Calculated properties

r2SCAN+rVV10 run on SiO2(101) (α-cristobalite, 4.9 single silanols/nm²), band of the antisymmetric W-F stretch of F bonded to W (mixed with the motion of the slab's own bonds; the higher in wavenumber of 2 such; 2 modes per cell) at the reacting site after the step O-SiMe3* + WF6 → O-WF5* + SiMe3F (earlier: SiMe3(NMe2) binds at O-H and loses NMe2 as HNMe2), in-plane cell area of 1.6 nm² (remark: the product may have lower forms; less sure, as it couples to atoms that were held) finished: contribution of the assigned motion to the band = 57 %